First-principles data

Task: estimate the r²SCAN ΔSCF on r²SCAN+rVV10 geometries result for a surface Ir atom (bonded to 9 Ir, and to Sn of the adsorbate; level with the adsorbate-free surface's top heavy atom; one of 2 alike) beside intact adsorbed Sn(NMe2)4 on pristine Ir(111) (coverage 0.98 per nm²) (remark: its lab check passed, but had no case like this; partly dissociated, with a bond stretched by over 18%; at best metastable, as a reacted form is lower).
Answer: Ir 4f7/2 binding energy (referenced to the Fermi level, calibrated to one measured line) 60.30 eV, ΔE_B(Ir 4f7/2) relative to the substrate line -0.51 eV, ΔBE_initial(Ir 4f7/2) vs. substrate peak -0.57 eV and Ir 4f7/2 XPS shift due to final-state effects, measured from the substrate's own peak 0.06 eV